ZnHgMg2O4 [No. 38], neutral zinc vacancy defect, 32-atom cell, chemical potentials of the pure elements by GGA-PBE -> formation energy 5.22 eV
AlPdY [No. 157], cobalt substituting for palladium (9-fold site), 1 out of 9 by PET-OMat-S (machine-learned potential) -> substitution energy 1.45 eV
In2AsN [P-4m2] by BLYP -> highest zone-centre vibration of the computed cell 366.9 cm⁻¹, energy of mixing from InAs and InN in the F-43m structure 200.0 meV/atom
Al9NbTaTi [No. 42] by r²SCAN -> density of states within about 0.4 eV of the Fermi level 0.256 states/eV per atom
ReMoS2Te2 [No. 8], nanosheet, 1 ML by vdW-DF-cx -> density of states within about 0.2 eV of the Fermi level 0.505 states/eV per atom
SnHf2SiO8 [No. 119], germanium substituting for tin, 1 out of 4 by DFT-LDA (remark: doubtful) -> substitution energy -1.93 eV
NiCu2Al4 [R3m], neutral Ni-on-Al antisite (site 3 of 4), 28-atom cell, from the pure elements by GGA-PBE -> formation energy -0.81 eV
HfGeSi4N8 [No. 82] by GGA-PBE -> formation energy -0.98 eV per atom
rhombohedral perovskite AlBiO3(11-20) surface, thickness t = 5.4 Å by GGA-PBE -> electron affinity 2.62 eV
Cu3Au-type PtNi3 by GGA-PBEsol -> density of states within about 0.2 eV of the Fermi level 1.627 states/eV per atom, spin polarisation near the Fermi level -64.31 %, largest spin moment on one atom 0.679 μB
Cs2Pd2PtS4 [Fmmm] by PET-MAD-S 1.6 (machine-learned potential) -> transverse speed of sound in a polycrystal 1.381 km/s, elastic Debye temperature 153.1 K
Pt2HfSe5Te(0 1 0) surface [No. 8], thickness t = 3.8 Å by r²SCAN (remark: doubtful: it includes the strain energy of another functional's geometry) -> surface energy 0.45 J/m²
Pt4Zr3HfGe4 [No. 215] by GGA-PBE (remark: doubtful: it includes the strain energy of another functional's geometry) -> formation energy -0.97 eV per atom
AlTi2N MAX phase by GGA-PBE -> density of states within about 0.2 eV of the Fermi level 0.460 states/eV per atom
Cd2SeS [No. 115] by DFT-LDA -> volume 25.9 Å³ per atom
NiPt3Fe2(0 0 1) surface [No. 10], thickness t = 6.6 Å by EAM (force field) -> surface energy 2.43 J/m²